crystal, symmetry, theory, formation energy per atom [eV atom⁻¹]
Ga₂CuIr₂CrTi₂, "P-4m2, No. 115", MACE-MPA-0 (machine-learned potential), -0.52